Computed values

compound	case	method	Bader charge of the reacting Cu atom at the transition state [e]	Bader charge of the reacting S atom at the transition state [e]	Bader charge of the reacting Ti atom at the transition state [e]	Bader charge of the reacting Br atom at the transition state [e]
clean Cu(111)	reaction [C4H9S]* + TiBr4 → Br* + [C4H9S]TiBr3 at a full inhibitor layer of butanethiol (bound by BuSH → C4H9S* + ½ H2; 6.1 per nm²), less one molecule per cell,, 1.48 nm² periodic slab model	r²SCAN+rVV10	0.14	-0.42	1.70	-0.54